Calculated properties

## Na2BeH4 [P21/m]
HSE06 results
theoretical band gap Eg: 5.72 eV